[SevenNet-l3i5 (machine-learned potential)] Ca-Mg-In compound Ca3MgIn12 in No. 123, neutral native Ca interstitial (Ca(i)), 32-atom simulation cell, with respect to the elemental phases: formation energy E_f = -0.39 eV